{"formula": "Ba₂PdAu₃Ga₄ intermetallic", "sg": "P-4m2", "case": "neutral gallium monovacancy (site 2 of 3), 30-atom cell, chemical potentials of the pure elements", "xc": "r2SCAN+SOC", "remark": "doubtful: it includes the strain energy of another functional's geometry", "formation energy [eV]": 0.97}